HSE06 hybrid DFT gives Ba2Ca2SbBiS (I4mm) a formation energy of -1.5 eV atom⁻¹.

MS0 gives AlZn3La (I4mm) (remark: doubtful: it includes the strain energy of another functional's geometry) a formation energy of -0.4 eV atom⁻¹.

r2SCAN meta-GGA predicts that CdMg3SeTe3 (Amm2) has a formation energy of -1.0 eV atom⁻¹.

PET-OMAD-S+D3(BJ) (machine-learned potential) predicts that SnAuAgS2Te (Cc) has a formation energy of -0.1 eV atom⁻¹.

BEEF-vdW predicts that PdPtMg2 (Cmmm) (remark: doubtful: it includes the strain energy of another functional's geometry) has a formation energy of -0.8 eV atom⁻¹.

OFR2 gives TaBa2N3 (C2/c) (remark: doubtful: it includes the strain energy of another functional's geometry) a formation energy of -1.3 eV atom⁻¹.

DFT (PBEsol) predicts that Ca4H7F (P-43m) has a formation energy of -1.0 eV atom⁻¹.

vdW-DF3-opt2 predicts that Hf3C2N (P-3m1) (remark: doubtful: it includes the strain energy of another functional's geometry) has a formation energy of -1.4 eV atom⁻¹.

SCAN gives Sn3Al3Zn6Zr4 (Fmmm) (remark: doubtful: it includes the strain energy of another functional's geometry) a formation energy of -0.4 eV atom⁻¹.

HSE06 hybrid DFT predicts that Ti6WO12 (R-3) (remark: doubtful: it includes the strain energy of another functional's geometry) has a formation energy of -2.8 eV atom⁻¹.

DFT-LDA gives Ru2SrGeAs (I4mm) (remark: doubtful: it includes the strain energy of another functional's geometry) a formation energy of -0.6 eV atom⁻¹.

r2SCAN meta-GGA gives SrPb2Te2Se (C2) a formation energy of -1.1 eV atom⁻¹.